Computed values

Q: What does HSE06 give for Ti<sub>8</sub>Nb<sub>2</sub>C<sub>7</sub>N (P1) (dopants close together)?
A: The DOS within ~0.4 eV of E<sub>F</sub> is 0.281 states/eV per atom.

Task: estimate the HSE03 result for a W<sub>Ti</sub> center in zirconium titanium carbide (Zr<sub>2</sub>TiC<sub>3</sub>) (I4/mmm) (1 of 5 replaced).
Answer: DOS within ~0.4 eV of E<sub>F</sub> 0.160 states/eV per atom

Q: What does r²SCAN+D3(BJ)-ATM give for Zn substituting for Al (site 3 of 3) in Y2RhAl8 (P4/mmm) (12.5% Zn)?
A: The DOS within ~0.4 eV of E<sub>F</sub> is 0.274 states/eV per atom.

Task: estimate the r²SCAN+SOC result for a V<sub>S</sub><sup>0</sup> center in lanthanum yttrium sulfide (LaYS<sub>2</sub>) (R-3m) (periodic cell with 28 atoms).
Answer: DOS within ~0.4 eV of E<sub>F</sub> 0.498 states/eV per atom

Task: estimate the PBEsol result for a V<sub>Au</sub><sup>0</sup> center in Ca-Au-Ag-In compound Ca<sub>3</sub>Au<sub>2</sub>AgIn<sub>3</sub> (P31m) (periodic cell with 27 atoms).
Answer: DOS within ~0.4 eV of E<sub>F</sub> 0.539 states/eV per atom

Task: estimate the PBEsol result for calcium iron silicide (CaFe<sub>2</sub>Si<sub>2</sub>) (Fmmm).
Answer: DOS within ~0.4 eV of E<sub>F</sub> 0.881 states/eV per atom, near-E<sub>F</sub> spin polarization -37.82 % and maximum spin magnetic moment on a single atom 0.728 μ_B

Task: estimate the r2SCAN result for Sc3Pd2Al4 (P-6).
Answer: DOS within ~0.4 eV of E<sub>F</sub> 0.399 states/eV per atom

Q: What does PBEsol give for Ba2Ag4Sn3Bi (P-4m2)?
A: The DOS within ~0.4 eV of E<sub>F</sub> is 0.453 states/eV per atom.